barium tantalum sulfide (Ba11Ta6S26) in P1, No. 1; r2SCAN+rVV10; shear modulus of elasticity: 16.4 GPa; elastic modulus (E): 43.5 GPa; ν: 0.32; density: 5.04 g/cm3; K: 40.3 GPa; Ranganathan–Ostoja-Starzewski anisotropy index: 1.3